Relaxed structures from a DFT study of these cases:
- H2 adsorbed on AlN(0001), with NH2 on three in four of the top Al atoms and NH3 on the rest, carrying the product of N-H* + MoOF4 → N-MoOF3* + HF
- the reaction MoOF3* + H2 → MoHOF2* + HF on AlN(0001), with NH2 on three in four of the top Al atoms and NH3 on the rest, carrying the product of N-H* + MoOF4 → N-MoOF3* + HF
- the reaction MoOF3* + H2 → MoHF3(OH)* on AlN(0001), with NH2 on three in four of the top Al atoms and NH3 on the rest, carrying the product of N-H* + MoOF4 → N-MoOF3* + HF

They can include metastable forms and reference structures, such as a clean host or a free molecule. Learned potentials proposed many of the starting structures, and made any amorphous part.

A slab (Al48F3H37MoN60O), relaxed in r2SCAN+rVV10 with the first 57 atoms held:
150
Lattice="10.7517 0 0 -5.3759 9.3113 0 0 0 30" pbc="T T F"
H 1.787 0.009 6
H -0.886 1.552 6
H 1.786 3.095 6
H 7.163 3.113 6
H 4.49 4.656 6
H 1.787 6.216 6
H 7.163 6.199 6
H -0.885 7.759 6
H 1.787 9.303 6
N 7.169 0.002 7.022
N 4.48 1.552 7.023
N 9.854 1.552 7.022
N 1.793 3.106 7.022
N 7.169 3.103 7.022
N -0.896 4.656 7.023
N 4.478 4.656 7.022
N -3.583 6.209 7.023
N 1.793 6.206 7.022
N -0.897 7.76 7.023
N 4.48 7.759 7.023
N -3.583 9.31 7.023
Al 3.621 0.063 7.587
Al 0.896 1.552 7.617
Al 6.199 1.552 7.587
Al 3.62 3.04 7.587
Al -1.755 3.167 7.587
Al 0.823 4.656 7.587
Al 6.272 4.656 7.617
Al -1.755 6.144 7.587
Al 3.62 6.271 7.587
Al 0.896 7.76 7.617
Al 6.199 7.759 7.587
Al 3.621 9.248 7.587
N 3.584 0 9.482
N 8.96 0 9.482
N 0.896 1.552 9.482
N 6.272 1.552 9.482
N -1.792 3.104 9.482
N 3.584 3.104 9.482
N 0.896 4.656 9.482
N 6.272 4.656 9.482
N -1.792 6.208 9.482
N 3.584 6.208 9.482
N -4.48 7.759 9.482
N 0.896 7.759 9.482
Al 1.792 0 10.07
Al 7.168 0 10.07
Al -0.896 1.552 10.07
Al 4.48 1.552 10.07
Al 1.792 3.104 10.07
Al 7.168 3.104 10.07
Al -0.896 4.656 10.07
Al 4.48 4.656 10.07
Al -3.584 6.208 10.07
Al 1.792 6.208 10.07
Al -0.896 7.759 10.07
Al 4.48 7.759 10.07
N 1.792 0.009 11.948
N 7.169 0 11.944
N 7.165 6.203 11.944
N -0.891 7.758 11.945
N -0.891 1.55 11.954
N 4.481 1.555 11.959
N 1.791 3.1 11.954
N 7.162 3.105 11.951
N -0.898 4.65 11.951
N 4.48 4.655 11.95
N 1.79 6.211 11.958
N 4.481 7.762 11.957
Al 8.956 0.006 12.571
Al 6.278 1.547 12.568
Al 0.896 1.553 12.592
Al 3.581 3.108 12.575
Al 8.953 3.096 12.567
Al 0.893 4.648 12.559
Al 6.269 4.656 12.579
Al -1.795 6.206 12.554
Al 3.59 6.206 12.558
Al -4.469 7.762 12.555
Al 0.896 7.772 12.567
Al -1.792 9.307 12.557
N 8.946 3.096 14.445
N 0.891 4.656 14.448
N -1.794 6.199 14.425
N 3.588 6.215 14.448
N -4.463 7.767 14.426
N 0.904 7.776 14.445
N -1.781 9.297 14.434
N 8.953 0.003 14.459
N 6.277 1.531 14.452
N 0.898 1.558 14.474
N 3.584 3.107 14.464
N 6.26 4.661 14.451
Al 4.48 1.534 14.984
Al -0.91 4.648 14.997
Al 1.797 6.222 14.969
Al 4.5 7.774 14.986
Al 1.808 0.004 15.076
Al 7.174 0 15.112
Al -0.896 1.557 15.096
Al 1.797 3.103 15.108
Al 7.145 3.103 15.074
Al 4.483 4.663 15.1
Al -3.582 6.206 15.06
Al -0.894 7.74 15.058
N 4.477 1.615 16.91
N -0.863 1.673 16.934
N 6.919 3.11 16.882
N -1.066 4.532 16.934
N 4.457 4.829 16.941
N 1.621 6.135 16.878
N 7.222 6.107 16.912
N -0.848 7.477 16.868
N 4.677 7.767 16.892
N -3.594 9.279 16.926
N 1.764 3.182 16.955
H 0.67 6.584 17.029
N 1.782 9.241 16.991
H 5.262 2.264 17.139
H 1.579 5.132 17.128
H 5.588 8.232 17.111
H 3.593 2.023 17.213
H -1.046 3.521 17.179
H -1.985 4.958 17.166
H 4.73 6.787 17.204
H 6.366 5.684 17.26
H -1.609 6.946 17.269
H 1.714 0.884 17.354
H -0.257 1.045 17.448
H 8.995 1.609 17.406
H 7.114 3.955 17.398
H -3.47 6.986 17.412
H -2.787 8.839 17.357
H 4.622 0.779 17.476
H 7.197 2.355 17.498
H 0.965 2.808 17.453
H 5.033 4.192 17.476
H -0.383 5.004 17.511
H 3.628 5.022 17.48
H 2.216 6.613 17.548
H 3.995 8.249 17.477
H 2.497 3.422 17.602
H -0.542 8.12 17.586
Mo 1.745 9.239 18.738
F -0.185 9.218 19.019
F 3.588 8.842 19.119
O 7.261 1.555 19.253
F 1.55 7.396 19.35
H 1.609 8.709 21.545
H 7.039 0.14 21.586

A slab (Al48F3H37MoN60O), relaxed in r2SCAN+rVV10 with the first 57 atoms held:
150
Lattice="10.7517 0 0 -5.3759 9.3113 0 0 0 30" pbc="T T F"
H 1.787 0.009 6
H -0.886 1.552 6
H 1.786 3.095 6
H 7.163 3.113 6
H 4.49 4.656 6
H 1.787 6.216 6
H 7.163 6.199 6
H -0.885 7.759 6
H 1.787 9.303 6
N 7.169 0.002 7.022
N 4.48 1.552 7.023
N 9.854 1.552 7.022
N 1.793 3.106 7.022
N 7.169 3.103 7.022
N -0.896 4.656 7.023
N 4.478 4.656 7.022
N -3.583 6.209 7.023
N 1.793 6.206 7.022
N -0.897 7.76 7.023
N 4.48 7.759 7.023
N -3.583 9.31 7.023
Al 3.621 0.063 7.587
Al 0.896 1.552 7.617
Al 6.199 1.552 7.587
Al 3.62 3.04 7.587
Al -1.755 3.167 7.587
Al 0.823 4.656 7.587
Al 6.272 4.656 7.617
Al -1.755 6.144 7.587
Al 3.62 6.271 7.587
Al 0.896 7.76 7.617
Al 6.199 7.759 7.587
Al 3.621 9.248 7.587
N 3.584 0 9.482
N 8.96 0 9.482
N 0.896 1.552 9.482
N 6.272 1.552 9.482
N -1.792 3.104 9.482
N 3.584 3.104 9.482
N 0.896 4.656 9.482
N 6.272 4.656 9.482
N -1.792 6.208 9.482
N 3.584 6.208 9.482
N -4.48 7.759 9.482
N 0.896 7.759 9.482
Al 1.792 0 10.07
Al 7.168 0 10.07
Al -0.896 1.552 10.07
Al 4.48 1.552 10.07
Al 1.792 3.104 10.07
Al 7.168 3.104 10.07
Al -0.896 4.656 10.07
Al 4.48 4.656 10.07
Al -3.584 6.208 10.07
Al 1.792 6.208 10.07
Al -0.896 7.759 10.07
Al 4.48 7.759 10.07
N 1.791 0.006 11.945
N -0.897 4.652 11.95
N 7.164 6.201 11.944
N -0.89 7.759 11.946
N 1.794 9.31 11.947
N -0.893 1.55 11.954
N 4.483 1.555 11.959
N 1.793 3.101 11.952
N 7.16 3.104 11.951
N 4.48 4.657 11.952
N 1.791 6.211 11.961
N 4.479 7.761 11.958
Al 8.956 0.004 12.574
Al 6.279 1.546 12.572
Al 0.898 1.553 12.583
Al 3.583 3.11 12.576
Al 8.95 3.099 12.563
Al 0.894 4.648 12.559
Al 6.267 4.654 12.583
Al -1.796 6.207 12.55
Al 3.591 6.206 12.566
Al -4.471 7.76 12.555
Al 0.898 7.771 12.571
Al -1.793 9.309 12.553
N 8.941 3.105 14.437
N 0.892 4.653 14.448
N -1.796 6.204 14.421
N -4.465 7.763 14.426
N -1.785 9.303 14.427
N 8.955 0.003 14.464
N 6.278 1.527 14.46
N 0.902 1.557 14.459
N 3.588 3.108 14.465
N 6.258 4.657 14.455
N 3.588 6.215 14.461
N 0.904 7.773 14.452
Al 4.48 1.539 14.985
Al -0.911 4.654 14.99
Al 1.795 6.217 14.98
Al -0.898 7.746 15.047
Al 4.502 7.773 15.001
Al 1.803 0.003 15.065
Al -0.891 1.567 15.073
Al 1.796 3.097 15.103
Al 7.144 3.102 15.08
Al 4.482 4.662 15.118
Al 7.168 6.203 15.059
Al 1.8 9.305 15.121
N 4.433 1.5 16.927
N -0.849 1.734 16.896
N 6.923 3.048 16.889
N 1.831 3.13 16.946
N -1.069 4.548 16.923
N 1.608 6.114 16.888
N 7.218 6.073 16.909
N -0.898 7.536 16.856
N 4.692 7.798 16.912
N -3.63 9.27 16.916
N 4.457 4.788 16.954
H 0.666 6.549 17.025
N 1.804 9.201 17.006
H -2.001 4.961 17.146
H 1.566 5.109 17.116
H 5.596 8.301 17.112
H 3.543 1.901 17.235
H -1.022 3.533 17.158
H 6.369 5.611 17.226
H 4.501 0.562 17.315
H 1.693 0.874 17.347
H 8.998 1.709 17.347
H 5.214 2.066 17.288
H 4.767 6.843 17.272
H -1.631 6.991 17.284
H -2.842 8.801 17.347
H 7.102 2.208 17.424
H -3.503 6.934 17.44
H -0.281 1.111 17.453
H 1.043 2.839 17.509
H 2.578 3.502 17.512
H 7.154 3.821 17.494
H 5.023 4.139 17.486
H -0.403 5.035 17.506
H 3.978 8.273 17.455
H 3.728 5.146 17.551
H 2.2 6.578 17.592
H -0.42 8.019 17.604
Mo 1.888 9.156 18.752
F 9.098 0.244 19.101
F 2.656 7.313 19.056
F 0.288 8.221 19.246
O 6.68 1.362 19.29
H 2.292 8.458 21.345
H 1.976 9.123 21.469

A slab (Al48F3H35MoN60O), relaxed in r2SCAN+rVV10 with the first 57 atoms held:
148
Lattice="10.7517 0 0 -5.3759 9.3113 0 0 0 30" pbc="T T F"
H 1.787 0.009 6
H -0.886 1.552 6
H 1.786 3.095 6
H 7.163 3.113 6
H 4.49 4.656 6
H 1.787 6.216 6
H 7.163 6.199 6
H -0.885 7.759 6
H 1.787 9.303 6
N 7.169 0.002 7.022
N 4.48 1.552 7.023
N 9.854 1.552 7.022
N 1.793 3.106 7.022
N 7.169 3.103 7.022
N -0.896 4.656 7.023
N 4.478 4.656 7.022
N -3.583 6.209 7.023
N 1.793 6.206 7.022
N -0.897 7.76 7.023
N 4.48 7.759 7.023
N -3.583 9.31 7.023
Al 3.621 0.063 7.587
Al 0.896 1.552 7.617
Al 6.199 1.552 7.587
Al 3.62 3.04 7.587
Al -1.755 3.167 7.587
Al 0.823 4.656 7.587
Al 6.272 4.656 7.617
Al -1.755 6.144 7.587
Al 3.62 6.271 7.587
Al 0.896 7.76 7.617
Al 6.199 7.759 7.587
Al 3.621 9.248 7.587
N 3.584 0 9.482
N 8.96 0 9.482
N 0.896 1.552 9.482
N 6.272 1.552 9.482
N -1.792 3.104 9.482
N 3.584 3.104 9.482
N 0.896 4.656 9.482
N 6.272 4.656 9.482
N -1.792 6.208 9.482
N 3.584 6.208 9.482
N -4.48 7.759 9.482
N 0.896 7.759 9.482
Al 1.792 0 10.07
Al 7.168 0 10.07
Al -0.896 1.552 10.07
Al 4.48 1.552 10.07
Al 1.792 3.104 10.07
Al 7.168 3.104 10.07
Al -0.896 4.656 10.07
Al 4.48 4.656 10.07
Al -3.584 6.208 10.07
Al 1.792 6.208 10.07
Al -0.896 7.759 10.07
Al 4.48 7.759 10.07
N 1.794 0.002 11.949
N 7.165 0 11.946
N -0.891 1.546 11.95
N 1.792 3.102 11.947
N 4.484 1.554 11.956
N 7.162 3.106 11.952
N -0.898 4.652 11.951
N 4.485 4.659 11.951
N 1.79 6.212 11.953
N 7.16 6.205 11.951
N -0.894 7.758 11.952
N 4.481 7.762 11.96
Al 3.584 0.002 12.567
Al 8.952 0.002 12.568
Al 0.902 1.549 12.575
Al 6.278 1.551 12.573
Al 3.585 3.109 12.562
Al 8.955 3.094 12.558
Al 0.895 4.652 12.551
Al 6.273 4.655 12.592
Al -1.801 6.205 12.558
Al 3.586 6.206 12.557
Al -4.472 7.763 12.575
Al 0.896 7.769 12.568
N 3.597 0.004 14.448
N 0.912 1.554 14.445
N 3.588 3.114 14.438
N 8.959 3.086 14.43
N 0.892 4.659 14.436
N -1.805 6.194 14.433
N 3.574 6.211 14.447
N 0.903 7.767 14.449
N 6.283 1.543 14.462
N 6.269 4.654 14.474
N -4.476 7.771 14.46
N 3.565 9.307 14.453
Al 4.489 1.561 15.006
Al -0.91 4.641 14.982
Al 1.787 6.211 14.993
Al -0.899 7.748 15.038
Al 4.475 7.761 15.002
Al 1.808 0.015 15.105
Al -0.878 1.54 15.054
Al 1.798 3.101 15.062
Al 7.176 3.103 15.093
Al 4.477 4.66 15.086
Al 7.16 6.211 15.097
Al 1.789 9.307 15.102
N -0.872 7.495 16.846
N 2.007 0.094 16.935
N -0.734 1.367 16.858
N 4.474 1.712 16.93
N 1.742 3.165 16.923
N 7.28 3.204 16.93
N -0.942 4.491 16.918
N 4.487 4.629 16.938
N 1.58 6.12 16.916
N 7.067 6.223 16.94
N 4.591 7.824 16.917
H 0.631 6.575 17.042
N 1.755 9.237 16.986
H 4.795 8.833 17.099
H 4.467 2.729 17.16
H -0.132 3.94 17.237
H -1.839 4.003 17.157
H 1.499 5.147 17.226
H -1.725 7.075 17.193
H 5.393 7.245 17.191
H 3.602 1.291 17.276
H 1.73 2.209 17.274
H 5.311 5.12 17.278
H -0.08 1.94 17.37
H 7.607 2.39 17.433
H 2.577 3.545 17.355
H 6.45 3.492 17.435
H -0.927 5.394 17.386
H -2.645 8.845 17.364
H 5.253 1.318 17.456
H 9.221 1.277 17.471
H 3.729 5.025 17.477
H 7.317 5.4 17.474
H -3.519 7.049 17.496
H 1.231 0.183 17.574
H 2.175 6.609 17.594
H 3.827 7.6 17.562
H -0.541 8.13 17.56
Mo 1.814 9.132 18.721
O 2.72 7.675 19.038
F 8.62 0.971 19.223
F 0.174 8.294 19.233
F 6.156 1.38 19.278

A slab (Al48F2H36MoN60O), relaxed in r2SCAN+rVV10 with the first 57 atoms held:
148
Lattice="10.7517 0 0 -5.3759 9.3113 0 0 0 30" pbc="T T F"
H 1.787 0.009 6
H -0.886 1.552 6
H 1.786 3.095 6
H 7.163 3.113 6
H 4.49 4.656 6
H 1.787 6.216 6
H 7.163 6.199 6
H -0.885 7.759 6
H 1.787 9.303 6
N 7.169 0.002 7.022
N 4.48 1.552 7.023
N 9.854 1.552 7.022
N 1.793 3.106 7.022
N 7.169 3.103 7.022
N -0.896 4.656 7.023
N 4.478 4.656 7.022
N -3.583 6.209 7.023
N 1.793 6.206 7.022
N -0.897 7.76 7.023
N 4.48 7.759 7.023
N -3.583 9.31 7.023
Al 3.621 0.063 7.587
Al 0.896 1.552 7.617
Al 6.199 1.552 7.587
Al 3.62 3.04 7.587
Al -1.755 3.167 7.587
Al 0.823 4.656 7.587
Al 6.272 4.656 7.617
Al -1.755 6.144 7.587
Al 3.62 6.271 7.587
Al 0.896 7.76 7.617
Al 6.199 7.759 7.587
Al 3.621 9.248 7.587
N 3.584 0 9.482
N 8.96 0 9.482
N 0.896 1.552 9.482
N 6.272 1.552 9.482
N -1.792 3.104 9.482
N 3.584 3.104 9.482
N 0.896 4.656 9.482
N 6.272 4.656 9.482
N -1.792 6.208 9.482
N 3.584 6.208 9.482
N -4.48 7.759 9.482
N 0.896 7.759 9.482
Al 1.792 0 10.07
Al 7.168 0 10.07
Al -0.896 1.552 10.07
Al 4.48 1.552 10.07
Al 1.792 3.104 10.07
Al 7.168 3.104 10.07
Al -0.896 4.656 10.07
Al 4.48 4.656 10.07
Al -3.584 6.208 10.07
Al 1.792 6.208 10.07
Al -0.896 7.759 10.07
Al 4.48 7.759 10.07
N 1.795 0 11.948
N 7.165 0 11.946
N -0.89 1.545 11.949
N 1.792 3.102 11.945
N -0.899 4.653 11.949
N 4.485 4.659 11.95
N 4.483 1.552 11.958
N 7.161 3.107 11.95
N 1.79 6.214 11.955
N 7.161 6.206 11.952
N -0.892 7.758 11.954
N 4.481 7.762 11.96
Al 0.894 4.651 12.549
Al 8.951 0.002 12.57
Al 0.903 1.548 12.572
Al 6.279 1.55 12.573
Al 3.585 3.109 12.558
Al 8.955 3.094 12.553
Al 6.272 4.656 12.588
Al -1.8 6.206 12.561
Al 3.587 6.206 12.558
Al -4.474 7.764 12.577
Al 0.898 7.771 12.576
Al -1.793 9.309 12.569
N 0.916 1.551 14.44
N 3.588 3.114 14.434
N 8.957 3.087 14.422
N 0.891 4.655 14.431
N -1.804 6.195 14.439
N 3.577 6.209 14.448
N 6.282 1.544 14.46
N 6.268 4.658 14.468
N -4.479 7.771 14.464
N 0.906 7.772 14.461
N -1.78 9.309 14.452
N 3.566 9.307 14.454
Al -0.875 1.542 15.045
Al 4.485 1.56 14.992
Al -0.91 4.637 14.979
Al 1.789 6.208 14.991
Al 4.473 7.763 15.002
Al 1.806 0.013 15.109
Al 7.17 0.004 15.13
Al 1.797 3.099 15.057
Al 7.174 3.106 15.082
Al 4.478 4.657 15.085
Al 7.158 6.21 15.095
Al -0.895 7.746 15.052
N -0.751 1.372 16.844
N 1.987 0.082 16.941
N 4.496 1.672 16.922
N 1.745 3.146 16.918
N 7.274 3.22 16.921
N -0.959 4.479 16.914
N 4.493 4.613 16.94
N 1.553 6.073 16.895
N 7.047 6.239 16.94
N -0.857 7.49 16.867
N 4.548 7.798 16.935
N 7.164 0.021 17.011
H 0.596 6.521 17.004
H -1.862 3.987 17.139
H 4.537 2.678 17.18
H -0.157 3.924 17.238
H 1.468 5.088 17.171
H -1.723 7.092 17.211
H 5.356 7.23 17.22
H 4.713 8.802 17.165
H 3.628 1.266 17.288
H 1.707 2.187 17.257
H 5.296 5.14 17.279
H 5.289 1.197 17.353
H 9.177 1.238 17.41
H -0.124 1.925 17.407
H 7.51 2.355 17.393
H 2.584 3.503 17.36
H 6.445 3.559 17.396
H -0.947 5.377 17.39
H -2.665 8.857 17.399
H 3.714 4.976 17.474
H 7.327 5.441 17.495
H -3.532 7.088 17.459
H 3.755 7.506 17.501
H 1.201 0.187 17.566
H 2.078 6.545 17.648
H -0.542 8.157 17.562
Mo 1.841 9.087 18.756
F -0.048 8.948 19.091
F 8.939 0.477 19.168
O 2.281 7.452 19.164
H 6.855 1.191 19.73

A slab (Al48F3H37MoN60O), relaxed in r2SCAN+rVV10 with the first 57 atoms held:
150
Lattice="10.7517 0 0 -5.3759 9.3113 0 0 0 30" pbc="T T F"
H 1.787 0.009 6
H -0.886 1.552 6
H 1.786 3.095 6
H 7.163 3.113 6
H 4.49 4.656 6
H 1.787 6.216 6
H 7.163 6.199 6
H -0.885 7.759 6
H 1.787 9.303 6
N 7.169 0.002 7.022
N 4.48 1.552 7.023
N 9.854 1.552 7.022
N 1.793 3.106 7.022
N 7.169 3.103 7.022
N -0.896 4.656 7.023
N 4.478 4.656 7.022
N -3.583 6.209 7.023
N 1.793 6.206 7.022
N -0.897 7.76 7.023
N 4.48 7.759 7.023
N -3.583 9.31 7.023
Al 3.621 0.063 7.587
Al 0.896 1.552 7.617
Al 6.199 1.552 7.587
Al 3.62 3.04 7.587
Al -1.755 3.167 7.587
Al 0.823 4.656 7.587
Al 6.272 4.656 7.617
Al -1.755 6.144 7.587
Al 3.62 6.271 7.587
Al 0.896 7.76 7.617
Al 6.199 7.759 7.587
Al 3.621 9.248 7.587
N 3.584 0 9.482
N 8.96 0 9.482
N 0.896 1.552 9.482
N 6.272 1.552 9.482
N -1.792 3.104 9.482
N 3.584 3.104 9.482
N 0.896 4.656 9.482
N 6.272 4.656 9.482
N -1.792 6.208 9.482
N 3.584 6.208 9.482
N -4.48 7.759 9.482
N 0.896 7.759 9.482
Al 1.792 0 10.07
Al 7.168 0 10.07
Al -0.896 1.552 10.07
Al 4.48 1.552 10.07
Al 1.792 3.104 10.07
Al 7.168 3.104 10.07
Al -0.896 4.656 10.07
Al 4.48 4.656 10.07
Al -3.584 6.208 10.07
Al 1.792 6.208 10.07
Al -0.896 7.759 10.07
Al 4.48 7.759 10.07
N 1.792 0.007 11.948
N 7.169 -0.001 11.945
N 7.163 6.202 11.946
N -0.892 7.758 11.945
N -0.891 1.551 11.954
N 4.482 1.555 11.961
N 1.793 3.1 11.952
N 7.16 3.105 11.951
N -0.898 4.651 11.951
N 4.481 4.656 11.952
N 1.791 6.21 11.959
N 4.481 7.762 11.957
Al 8.957 0.005 12.57
Al 6.278 1.547 12.572
Al 0.899 1.553 12.586
Al 3.582 3.109 12.576
Al 8.951 3.098 12.564
Al 0.893 4.647 12.558
Al 6.268 4.655 12.582
Al -1.796 6.207 12.553
Al 3.591 6.207 12.561
Al -4.471 7.761 12.559
Al 0.895 7.771 12.566
Al -1.792 9.307 12.557
N 8.942 3.1 14.44
N 0.891 4.653 14.444
N -1.796 6.2 14.425
N -4.465 7.766 14.432
N 0.9 7.773 14.443
N -1.783 9.298 14.434
N 8.956 0.003 14.458
N 6.279 1.529 14.46
N 0.904 1.558 14.465
N 3.587 3.108 14.466
N 6.26 4.658 14.457
N 3.589 6.219 14.454
Al 4.48 1.534 14.989
Al -0.91 4.65 14.992
Al 1.795 6.219 14.969
Al 4.501 7.776 15
Al 1.807 0.004 15.076
Al -0.892 1.563 15.075
Al 1.798 3.102 15.106
Al 7.145 3.103 15.08
Al 4.481 4.666 15.107
Al -3.584 6.205 15.065
Al -0.897 7.741 15.056
Al 1.8 9.302 15.11
N 4.471 1.613 16.916
N -0.845 1.709 16.902
N 6.92 3.09 16.899
N -1.07 4.539 16.928
N 4.452 4.841 16.946
N 1.597 6.127 16.867
N 7.213 6.1 16.916
N -0.858 7.486 16.868
N 4.664 7.804 16.92
N -3.598 9.276 16.927
N 1.781 3.173 16.951
H 0.635 6.561 16.993
N 1.804 9.231 16.99
H 1.565 5.125 17.115
H 5.58 8.262 17.137
H 3.577 2 17.217
H 5.239 2.277 17.15
H -1.039 3.524 17.164
H -1.991 4.962 17.161
H 6.353 5.675 17.252
H 4.689 6.836 17.264
H -1.62 6.963 17.276
H 1.713 0.88 17.357
H -0.239 1.098 17.434
H 9.018 1.631 17.377
H -3.485 6.978 17.419
H 3.969 8.329 17.446
H -2.79 8.836 17.353
H 4.638 0.784 17.488
H 7.197 2.294 17.454
H 0.983 2.821 17.465
H 7.135 3.906 17.453
H 5.013 4.206 17.5
H -0.389 5.013 17.505
H 3.623 5.061 17.475
H 2.516 3.443 17.585
H 2.14 6.626 17.576
H -0.539 8.132 17.578
Mo 1.791 9.173 18.738
F -0.141 9.239 19.01
F 9.033 0.165 19.072
O 1.915 7.524 19.211
F 7.025 1.605 19.532
H -0.425 1.714 23.976
H 0.078 1.284 24.31

A slab (Al48F3H37MoN60O), relaxed in r2SCAN+rVV10 with the first 57 atoms held:
150
Lattice="10.7517 0 0 -5.3759 9.3113 0 0 0 30" pbc="T T F"
H 1.787 0.009 6
H -0.886 1.552 6
H 1.786 3.095 6
H 7.163 3.113 6
H 4.49 4.656 6
H 1.787 6.216 6
H 7.163 6.199 6
H -0.885 7.759 6
H 1.787 9.303 6
N 7.169 0.002 7.022
N 4.48 1.552 7.023
N 9.854 1.552 7.022
N 1.793 3.106 7.022
N 7.169 3.103 7.022
N -0.896 4.656 7.023
N 4.478 4.656 7.022
N -3.583 6.209 7.023
N 1.793 6.206 7.022
N -0.897 7.76 7.023
N 4.48 7.759 7.023
N -3.583 9.31 7.023
Al 3.621 0.063 7.587
Al 0.896 1.552 7.617
Al 6.199 1.552 7.587
Al 3.62 3.04 7.587
Al -1.755 3.167 7.587
Al 0.823 4.656 7.587
Al 6.272 4.656 7.617
Al -1.755 6.144 7.587
Al 3.62 6.271 7.587
Al 0.896 7.76 7.617
Al 6.199 7.759 7.587
Al 3.621 9.248 7.587
N 3.584 0 9.482
N 8.96 0 9.482
N 0.896 1.552 9.482
N 6.272 1.552 9.482
N -1.792 3.104 9.482
N 3.584 3.104 9.482
N 0.896 4.656 9.482
N 6.272 4.656 9.482
N -1.792 6.208 9.482
N 3.584 6.208 9.482
N -4.48 7.759 9.482
N 0.896 7.759 9.482
Al 1.792 0 10.07
Al 7.168 0 10.07
Al -0.896 1.552 10.07
Al 4.48 1.552 10.07
Al 1.792 3.104 10.07
Al 7.168 3.104 10.07
Al -0.896 4.656 10.07
Al 4.48 4.656 10.07
Al -3.584 6.208 10.07
Al 1.792 6.208 10.07
Al -0.896 7.759 10.07
Al 4.48 7.759 10.07
N 1.792 0.007 11.947
N 7.164 6.203 11.944
N -0.89 7.759 11.945
N 1.794 9.31 11.946
N -0.892 1.55 11.953
N 4.482 1.555 11.96
N 1.793 3.099 11.953
N 7.16 3.105 11.951
N -0.898 4.652 11.951
N 4.479 4.657 11.951
N 1.791 6.21 11.961
N 4.48 7.762 11.959
Al 8.956 0.005 12.574
Al 6.278 1.546 12.57
Al 0.897 1.553 12.586
Al 3.583 3.109 12.577
Al 8.952 3.097 12.562
Al 0.893 4.646 12.557
Al 6.267 4.657 12.579
Al -1.796 6.208 12.553
Al 3.591 6.206 12.564
Al -4.471 7.761 12.556
Al 0.896 7.771 12.569
Al -1.792 9.308 12.556
N 8.944 3.1 14.437
N 0.89 4.65 14.444
N 6.257 4.662 14.45
N -1.795 6.203 14.426
N -4.464 7.766 14.428
N 0.902 7.772 14.448
N -1.781 9.301 14.433
N 8.952 0.003 14.464
N 6.277 1.528 14.457
N 0.9 1.556 14.465
N 3.588 3.108 14.468
N 3.588 6.218 14.461
Al 4.48 1.538 14.99
Al -0.912 4.651 14.992
Al 1.792 6.214 14.966
Al 4.503 7.776 15
Al 1.807 0.004 15.068
Al -0.894 1.563 15.085
Al 1.796 3.097 15.104
Al 7.144 3.108 15.064
Al 4.482 4.665 15.116
Al -3.584 6.206 15.062
Al -0.896 7.744 15.062
Al 1.794 9.306 15.116
N 4.473 1.536 16.931
N -0.841 1.713 16.914
N 1.826 3.144 16.948
N 6.915 3.081 16.87
N -1.075 4.536 16.926
N 1.594 6.117 16.867
N 7.207 6.091 16.912
N -0.879 7.513 16.872
N 4.685 7.842 16.917
N -3.606 9.277 16.921
N 4.452 4.813 16.953
H 0.645 6.554 17.006
N 1.776 9.247 17.004
H 1.562 5.113 17.101
H 5.598 8.33 17.113
H 5.255 2.154 17.22
H -1.037 3.518 17.16
H -2.001 4.952 17.154
H 6.344 5.656 17.23
H 1.735 0.888 17.34
H 3.585 1.917 17.262
H 4.734 6.901 17.31
H -1.626 6.98 17.292
H -2.81 8.812 17.343
H 4.608 0.627 17.368
H -0.208 1.131 17.447
H 9.03 1.62 17.402
H 7.184 2.28 17.421
H 7.119 3.888 17.44
H -3.496 6.958 17.433
H 3.973 8.354 17.429
H 1.044 2.851 17.517
H 2.582 3.501 17.512
H 5.004 4.173 17.508
H -0.403 5.017 17.509
H 3.701 5.165 17.525
H 2.191 6.592 17.555
H -0.445 8.043 17.623
Mo 1.82 9.155 18.75
F 2.671 7.393 18.941
F 6.813 1.64 19.248
F 8.978 0.331 19.34
O 0.289 8.553 19.253
H 2.415 9.085 21.535
H 1.71 8.85 21.597
